When Ga1 Ni1 S4 Sb1 (space group Pmc2_1, No. 26) is calculated with r2SCAN+rVV10, the ρ is 4.11 g/cm^3 and the E_coh is 3.70 eV/atom.
We ran DFT (r2SCAN) on the (131) surface of Cs4 H2 I3 P1 (space group Fmm2, No. 42) and found that its γ_surf is 0.14 J m⁻².
We ran r2SCAN+rVV10 on Mo2S5 (space group C2/m) and found that its ρ is 4.38 g/cm^3, its energy relative to the most stable decomposition products is 20 meV atom⁻¹ and its E_coh is 4.74 eV/atom.
We ran DFT (r2SCAN) on B1 Sc3 Sn4 (space group C2, No. 5) and found that its E_form is -0.52 eV/atom.
When the (10-13) surface of Cr2GaN MAX phase is calculated with DFT (r2SCAN), the workfunction is 4.59 eV.
When Co1 Hf2 Mn3 (space group R-3m, No. 166) is calculated with DFT (r2SCAN) (remark: the magnetic order is undecided), the magnetization M is 1.33 μ_B/atom.
We ran HSE06, on r2SCAN+rVV10's cells on Br3 Cl6 Cs3 Er2 (space group P-3m1, No. 164) (remark: 4f levels left out) and found that its HSE06 gap pressure coefficient ∂E_g/∂p is -76.9 meV per GPa and its HSE06 band gap volume deformation potential is 1.24 eV.
When Fe6Cu2Al (space group R-3) is calculated with DFT (r2SCAN), the largest atomic magnetic moment is 2.62 μB, the saturation magnetisation μ_0M_s is 1.63 T, the magnitude of the spin polarisation P at the Fermi energy is 52 % and the energy advantage of parallel spin alignment over the best alternative arrangement is 58 meV per magnetic atom.
When Al1 Ga3 O6 (space group C2, No. 5) is calculated with DFT (r2SCAN), the magnetization M is 0.00 μ_B/atom.
When Lu2 O5 Zr1 (space group P-1, No. 2) (nonmagnetic calculation) is calculated with DFT (r2SCAN), the calculated direct band gap is 4.36 eV.
When B3 Pt1 Zr3 (space group Cm, No. 8) (nonmagnetic calculation) is calculated with DFT (r2SCAN), the average volume per atom is 14.0 Å³/atom.
When Ba1 O8 P2 Si1 (space group C2/m, No. 12) is calculated with DFT (r2SCAN), the E_form is -2.83 eV/atom.
We ran DFT (r2SCAN) on Hf1 Nb2 O5 (space group Immm, No. 71) and found that its ρ is 7.80 g/cm^3, its energy relative to the most stable decomposition products is 338 meV atom⁻¹, its E_coh is 6.89 eV/atom and its DOS at E_F is 0.22 per eV per atom.
We ran the RPA on a second structure type (on r2SCAN's orbitals) on H1 Pd1 (space group F-43m, No. 216) (type: rock salt) and found that its relative energy of the rocksalt phase in the random-phase approximation is 13 meV atom⁻¹ and its absolute RPA energy difference from the rock-salt structure is 13 meV atom⁻¹.
We ran hybrid DFT (HSE06) on F1 Li1 Mn1 Mo1 O4 (space group C2/c, No. 15) and found that its calculated direct band gap is 3.30 eV and its calculated energy gap including spin-orbit interaction is 3.28 eV.
When Bi1 Fe1 In1 Te4 (space group P3m1, No. 156) is calculated with r2SCAN+rVV10, the E_form is -0.21 eV/atom.
When La2 O9 Tc3 (space group I23, No. 197) is calculated with hybrid DFT (HSE06), the E_form is -2.33 eV/atom.
We ran DFT (r2SCAN) on Ge2 Hf1 N4 (space group P2/m, No. 10) and found that its ρ is 7.42 g/cm^3, its energy relative to the most stable decomposition products is 49 meV atom⁻¹ and its E_coh is 5.44 eV/atom.
When Au2 Ga2 O4 Si1 (space group P2_1/c, No. 14) is calculated with DFT (r2SCAN), the calculated E_gap is 0.00 eV.
We ran HSE06+D3 on In2TeS5 (space group P-1) and found that its average volume per atom is 22.9 Å³/atom.
We ran r2SCAN+rVV10 on MgSO3·5H2O (space group P1, No. 1) and found that its average volume per atom is 8.8 Å³/atom.
We ran DFT (r2SCAN) on As25 Ca1 Fe8 (space group Pm-3, No. 200) and found that its E_form is -0.11 eV/atom.
When the (0001) surface of S3 Sc2 (space group R-3c, No. 167) is calculated with DFT (r2SCAN), the ionization energy is 7.46 eV.
When Au1 Ru1 Ta2 (space group Pmmm, No. 47) (nonmagnetic calculation) is calculated with DFT (r2SCAN), the average volume per atom is 16.6 Å³/atom.
When In1 Sc1 Se4 Zn1 (space group Imma, No. 74) is calculated with r2SCAN+rVV10, the magnetization M is 0.00 μ_B/atom.
We ran r2SCAN+U on F6 Li2 V1 (space group P4_2/mnm, No. 136) and found that its ρ is 3.19 g/cm^3 and its energy relative to the most stable decomposition products is -37 meV atom⁻¹.
We ran r2SCAN+U on Cu1 F6 Ta1 (space group R-3, No. 148) and found that its B_0 is 14 GPa.
We ran DFT (r2SCAN) on Ba2 Co1 Cu1 N2 (space group Pbcm, No. 57) and found that its average volume per atom is 20.2 Å³/atom.
When Ba2ZnZrS5 (space group P-1) is calculated with DFT (r2SCAN), the E_form is -1.91 eV/atom.
When C3 Ca2 (space group C2/m, No. 12) is calculated with DFT (r2SCAN), the E_form is -0.28 eV/atom.
When Hg1 Mg2 O3 (space group P3m1, No. 156) is calculated with r2SCAN+rVV10, the E_form is -2.00 eV/atom.
When Ge1 Ni1 O5 Tl2 (space group P2_1/m, No. 11) is calculated with r2SCAN+U, the energy advantage of parallel spin alignment over the best alternative arrangement is -7 meV per magnetic atom.